Computed values

When 3R-molybdenum ditelluride is calculated with r2SCAN+rVV10, the bulk over shear modulus is 1.46, the longitudinal sound speed is 3.15 km/s, the transverse sound speed is 1.89 km/s, the mean sound speed is 2.09 km/s, the Debye temperature is 210 K and the minimum lattice thermal conductivity is 0.44 W/(m K). We ran r²SCAN on Y3AlSi2 (Pnma) and found that its mean Bader charge (Y) is 1.49 e, its mean Bader charge (Al) is 0.52 e and its mean Bader charge (Si) is -2.50 e. We ran r²SCAN on WMo3 (P2/m) and found that its formation energy is 0.00 eV per atom. When CaPdPt2 (R-3m) is calculated with r²SCAN, the states at the Fermi level per eV per atom of its element (Ca 3d) is 0.095, the states at the Fermi level per eV per atom of its element (Pd 4d) is 0.61 and the states at the Fermi level per eV per atom of its element (Pt 5d) is 0.67. We ran r²SCAN on CaSc2S4 (Cmcm) and found that its electron density of states mass is 0.78 m_e, its effective density of conduction states at 300 K is 1.7e+19 per cm³, its distance to the next conduction band is 0.07 eV, its hole mass is 0.82 m_e, its hole density of states mass is 0.97 m_e and its effective density of valence states at 300 K is 2.4e+19 per cm³. When Ba2AuAl7 (P-4m2) is calculated with r²SCAN, the reflectance (450 nm) is 59 %, the reflectance (550 nm) is 60 %, the reflectance (633 nm) is 59 % and the reflectance (650 nm) is 59 %. We ran r²SCAN on TiPdZnIn (F-43m) and found that its interband ε2 (0.5 eV) is 7.2, its interband ε2 (0.75 eV) is 18, its interband ε2 (1 eV) is 26, its interband ε2 (1.25 eV) is 33, its interband ε2 (1.5 eV) is 19 and its interband ε2 (2 eV) is 13. We ran r²SCAN on CaFePdGe2 (I-4m2) and found that its formation energy is -0.50 eV per atom. When Ba3Mg2Bi4 (C2/m) is calculated with r2SCAN+rVV10, the elastic constant (C11) is 58.7 GPa, the elastic constant (C12) is 18.6 GPa, the elastic constant (C13) is 15.4 GPa, the elastic constant (C22) is 56.8 GPa, the elastic constant (C23) is 28.9 GPa and the elastic constant (C33) is 53.3 GPa. We ran r²SCAN on BaSr12Ag6 (Im-3) and found that its elastic constant (C11) is 30.2 GPa, its elastic constant (C12) is 8.9 GPa and its elastic constant (C44) is 6.0 GPa. We ran r²SCAN on SrAl4 (I4/mmm) and found that its reflectance (450 nm) is 65 %, its reflectance (550 nm) is 58 %, its reflectance (633 nm) is 59 % and its reflectance (650 nm) is 59 %. We ran HSE06 on NaBeSb (P63/mmc) and found that its calculated band gap is 1.48 eV. We ran r²SCAN on Mg2Ag3Zn2 (C2/m) and found that its elastic constant (C44) is 59.1 GPa, its elastic constant (C55) is 38.6 GPa, its elastic constant (C66) is 50.3 GPa, its elastic constant (C15) is 25.0 GPa, its elastic constant (C25) is 1.6 GPa and its elastic constant (C35) is -21.9 GPa. We ran HSE06 on Ba2NpF8 (C2/m) and found that its calculated band gap is 3.99 eV. We ran r²SCAN on the 119Sn Mössbauer spectrum of Ca2Ni3PdSn4 (P-4m2) and found that its mean isomer shift against CaSnO3 or SnO2 is 1.76 mm/s. We ran r2SCAN with spin–orbit coupling on C18H13Br (P-1) and found that its valence spin splitting is 0.00 meV, its valence spin splitting coefficient α is 0.00 eV Å, its conduction spin splitting is 0.00 meV and its conduction spin splitting coefficient α is 0.00 eV Å. We ran HSE06 on Na4CaGe2Se6 (C2) and found that its calculated least direct gap is 2.82 eV and its calculated band gap with spin-orbit coupling is 2.79 eV. When PrNi3In6 (Pmmn) is calculated with r²SCAN, the states at the Fermi level per eV per atom of its element (Pr 5d) is 0.72, the states at the Fermi level per eV per atom of its element (Ni 3d) is 0.50, the states at the Fermi level per eV per atom of its element (In 5s) is 0.051 and the states at the Fermi level per eV per atom of its element (In 5p) is 0.24. We ran r2SCAN with spin–orbit coupling on Rb2TlBiO4 (I-4) and found that its valence spin splitting is 0.00 meV, its valence spin splitting coefficient α is 0.08 eV Å and its conduction spin splitting is 290 meV. We ran r2SCAN+rVV10 on CdSnSCl2 (Cmcm) and found that its hole mass (along a) is 2.0 m_e, its hole mass (along b) is 2.0 m_e and its hole mass (along c) is 3.4 m_e. We ran r2SCAN+U on TlCoCl3 (thallium cobalt trichloride) (Pbca) and found that its nearest neighbours (Co–Cl) is 2.44 Å and its nearest neighbours (Tl–Cl) is 3.30 Å. When Ce5Tl3 (I4/mcm) is calculated with r²SCAN, the magnetic moment is 0.83 μB per atom. We ran r²SCAN on VFe14Ge (Cmmm) and found that its plasma frequency is 3.66 eV, its rms Fermi velocity is 3.28 ×10⁵ m/s, its resistivity times mean free path is 14.8 ×10⁻¹⁶ Ω m², its lowest plasma frequency is 3.48 eV, its highest plasma frequency is 3.80 eV and its resistivity times mean free path along best axis is 14.0 ×10⁻¹⁶ Ω m². When Pt3Au5 (P2/m) is calculated with r²SCAN, the states at the Fermi level is 0.39 per eV per atom. We ran r2SCAN+rVV10 on C12H8CdI2N2 (C2/c) and found that its formation energy is -0.08 eV per atom. When YTeO3(NO3) (Cmce) is calculated with HSE06, the calculated band gap is 4.21 eV. When Rb2Sr2TeO6 (C2/m) is calculated with r²SCAN, the electron density of states mass is 0.49 m_e, the effective density of conduction states at 300 K is 8.7e+18 per cm³, the distance to the next conduction band is 2.66 eV, the hole mass is 5.2 m_e, the hole density of states mass is 5.9 m_e and the effective density of valence states at 300 K is 3.6e+20 per cm³. We ran r2SCAN+U on EuNpO4 (R-3m) and found that its reflectance (450 nm) is 22 %, its reflectance (550 nm) is 23 %, its reflectance (633 nm) is 24 % and its reflectance (650 nm) is 24 %. We ran r2SCAN+U on FrRa2Co2F9 (R3m) and found that its formation energy is -3.20 eV per atom. When C8H24FeN2Se10Sn4 (I-4) is calculated with r2SCAN+rVV10, the other spins edge below the valence band top is 0.64 eV and the other spins edge above the conduction band bottom is 0.02 eV. When CsPuCl14 (C2) is calculated with r2SCAN+rVV10, the states at Fermi level with spin-orbit coupling is 0.21 per eV per atom. When RbBaMnS4 (P2_1/m) is calculated with HSE06, the calculated band gap is 1.25 eV.